Computed values

[r2SCAN] GaN (P63mc), interstitial O at the threading mixed (a+c) dislocation, Burgers vector 1/3⟨11-23⟩, line along [0001], glide plane (1-100), lowest core structure found, one defect per 10.4 Å of line: distance from O to its nearest atom (in the bulk, charge 0) = 1.46 Å, Löwdin charge of O (in the bulk, charge 0) = -0.46 e, relaxation volume (in the bulk, charge 0) = 10.5 Å³
[r²SCAN+rVV10] initially adsorbate-free bixbyite Y2O3(111) with 9.3 O per nm² swapped for S, 1.94 nm² cell (remark: a rebuilt layer, which a real surface needn't reach; from a provisional projection): mean S-Y ICOHP (added S bonded to 3 Y) = -3.56 eV, mean S-Y bond order ICOBI (added S bonded to 3 Y) = 0.65
[rev-vdW-DF2//r²SCAN+rVV10] Ru(10-10) with 9.8 F per nm² on its terrace, etch step *RuO2 + *F → RuO2F(g) (the Ru is an adatom, and takes F from the terrace), 0.92 nm² cell (remark: not checked against measurements; its electronic state is in doubt; r2SCAN+rVV10's magnetism here may be an artefact): reaction energy (to the adsorbed products, before desorption) = 0.02 eV, reaction energy (to the adsorbed product in its lowest form found) = -0.40 eV
[LAK on r²SCAN geometries] In-Ga-Zn oxide (amorphous, 1:1:4 metal atomic ratio), Ga atom (bonded to 4 O; 3.04 Å from the defect) at an O vacancy holding one H (charge +1; as H on metal; the missing O was bonded to 2 In and 2 Zn; nearest metals In at 1.9 Å, Zn at 2.0 Å, Zn at 2.2 Å, In at 3.0 Å and Ga at 3.0 Å) (remark: such values missed their lab check; a learned potential made the glass): quadrupole coupling C_Q of ⁷¹Ga = 16.3 MHz
[PBEsol] hafnium-doped, cation-deficient ZnO, hexagonal BN-like polymorph with planarity enforced, 2.08% dopant and 2.08% compensating vacancies on cation sites, stress-free, one quasi-random Zn46HfO48 cell (remark: not checked against measurements): energy relative to the wurtzite phase = 90.0 meV per formula unit
[r²SCAN on r²SCAN+rVV10 geometries] hydroxylated α-Al2O3(1-102), with 4.1 terminal OH and 4.1 bridging OH per nm², reacted SiH2Cl2 (split into ClH2Si (on O) and Cl (on Al)), coverage 0.82 per nm² (remark: other products may be lower): shift of the vacuum level by the adsorbate (relative to the adsorbate-free surface) = -0.10 eV
[ωB97M-V/C-PCM//B3LYP-D4] Si–Si bond rupture on H₂O attack in aqueous medium (silicon represented by the cluster SiF3–SiH2OH), 3 further explicit waters, in pure water, associative path (remark: this method missed its lab check): Gibbs energy of the product complex relative to the separated reactants (25 °C) = -106.9 kJ/mol
[HSE06] c-In2O3, (Al_In + Mo_In) complex, charge +1, spin 1, on the In site with 6 O at a mean 2.18 Å and the In site with 6 O at a mean 2.19 Å, about C1 symmetry, nucleus: In with 6 O at 2.11 to 2.28 Å, 3.37 Å from the atom with the most spin (remark: the isotropic part lacks core polarization): principal ¹¹⁵In hyperfine value (smallest in size) = 68.5 MHz, principal ¹¹⁵In hyperfine value (middle in size) = 68.6 MHz, principal ¹¹⁵In hyperfine value (largest in size) = 72.0 MHz
[HSE06 ΔSCF on r²SCAN geometries] beta-Si3N4, (Mg_Si + Si_N) complex, charge +3, on the N site with 3 Si at 1.73 to 1.74 Å, atom: N with 4 Si at 1.84 to 1.90 Å, 4.5 Å from the defect (remark: such values missed their lab check): core-level N 1s binding-energy shift (relative to the same site in the perfect crystal) = 2.83 eV, core-level N 1s binding-energy shift (relative to the mean over N's sites in the perfect crystal) = 2.93 eV
[binary-encounter-Bethe (BEB) theory on G0W0 levels//ωB97X-D3(BJ)] gaseous tBuNHNH2, name: tert-butylhydrazine (remark: not checked against measurements): electron-impact ionization rate coefficient (Maxwellian electrons, kT = 2 eV) = 3.9e-16 m³/s, electron-impact ionization rate coefficient (Maxwellian electrons, kT = 3 eV) = 3.2e-15 m³/s, electron-impact ionization rate coefficient (Maxwellian electrons, kT = 5 eV) = 2.2e-14 m³/s, electron-impact ionization rate coefficient (Maxwellian electrons, kT = 10 eV) = 1.2e-13 m³/s
[G0W0@ωB97X-D3(BJ)//ωB97X-D3(BJ)] gaseous SnCl4(OH2), name: aquatetrachlorotin (remark: not checked against measurements): binding energy of occupied level 8 (counted from the highest, with levels of like energy grouped) = 14.8 eV, binding energy of occupied level 9 (counted from the highest, with levels of like energy grouped) = 16.3 eV, binding energy of occupied level 10 (counted from the highest, with levels of like energy grouped) = 17.7 eV, binding energy of occupied level 11 (counted from the highest, with levels of like energy grouped) = 20.5 eV, binding energy of occupied level 12 (counted from the highest, with levels of like energy grouped) = 24.7 eV, binding energy of occupied level 13 (counted from the highest, with levels of like energy grouped) = 25.3 eV
[rev-vdW-DF2] reaction Ti(cyclo[CCHCHCHCHCH])(C6H6)* → Ti(C6H6)* + cyclo[CCHCHCHCHCH]* on Si-terminated TiSi(210) (axes b < c < a) (remark: this method puts whole depositions too far uphill; an adsorbate's ring lies on the surface, and has nearly left its metal): reaction energy (each species adsorbed separately) = 0.04 eV